Simulation summary

HfSn3S5Se3 [Pm] was studied in PET-MAD-S 1.6+D3(BJ) (machine-learned potential), where its B0 equals 36 GPa.
Zn3MgSTe3 [Amm2, no. 38] was studied in PET-MAD-S 1.6 (machine-learned potential), where its B0 equals 47 GPa.
Within SevenNet-l3i5 (machine-learned potential), cesium potassium indium fluoride (CsKIn2F6) [R3, no. 146] is found to have a B0 of 29 GPa.
intermetallic Fe2CoNi [R3m, no. 160] was studied in EAM (force field) (remark: doubtful: the cell is unstable against strain in DFT), where its B0 equals 139 GPa.
Within r²SCAN, HgB2SnO6 [R-3] is found to have a B0 of 145 GPa.
Within r²SCAN, intermetallic CrCoIr2 [P4/mmm, no. 123] (remark: doubtful) is found to have a B0 of 205 GPa.
Within PET-OMat-S (machine-learned potential), titanium copper gallium nitride (Ti4CuGaN2) [P-6m2, no. 187] is found to have a B0 of 147 GPa.
MgCdS2 [Cm] was studied in PET-MAD-S 1.6 (machine-learned potential), where its B0 equals 59 GPa.
Within SevenNet-0 (machine-learned potential), vanadium zinc mercury nitride (V6ZnHgN) [I4/mmm, no. 139] is found to have a B0 of 165 GPa.
Within PET-OMat-S (machine-learned potential), FeCoPd2Mn2Ni2 [P2/m] is found to have a B0 of 65 GPa.
Within GGA-PBEsol, Ga4Ag4Se7S [P1, no. 1] is found to have a B0 of 60 GPa.
Ti2IrRh5 [I4/mmm] was studied in PET-MAD-S 1.6 (machine-learned potential), where its B0 equals 222 GPa.
intermetallic Eu2MgZnAl6 [C222, no. 21] was studied in PET-OMat-S (machine-learned potential), where its B0 equals 53 GPa.
Within GGA-PBEsol, YPt3As [I4mm] is found to have a B0 of 173 GPa.
intermetallic HfZn3Al3 [R-3m, no. 166] was studied in r²SCAN, where its B0 equals 89 GPa.
intermetallic Eu2Ir3Pt [R-3m, no. 166] was studied in MACE-MPA-0 (machine-learned potential), where its B0 equals 164 GPa.
zirconium niobium nitride (ZrNb3N4) [P-6m2, no. 187] was studied in SevenNet-0 (machine-learned potential), where its B0 equals 305 GPa.
Sr2SCl2 [C2/m] was studied in vdW-DF-C09, where its B0 equals 28 GPa.
intermetallic Sc2ZrIn [I-4m2, no. 119] was studied in MACE-MPA-0 (machine-learned potential), where its B0 equals 70 GPa.
actinium lanthanum thallium selenide (AcLaTl2Se4) [P2/m, no. 10] was studied in SevenNet-l3i5 (machine-learned potential), where its B0 equals 30 GPa.
V2Ti2SiC2 [C2/m, no. 12] was studied in MACE-MPA-0 (machine-learned potential) (remark: doubtful: it relaxed to a cell whose proportions differ from the given one's by over 8%), where its B0 equals 117 GPa.
Pb11SnAgCuNi6 [Pm, no. 6] was studied in SevenNet-0 (machine-learned potential), where its B0 equals 67 GPa.
Within PET-OMat-S (machine-learned potential), intermetallic Mg4La2PtCu [Amm2, no. 38] is found to have a B0 of 53 GPa.
Zr3GeO [Cmcm, no. 63] was studied in GGA-PBEsol, where its B0 equals 164 GPa.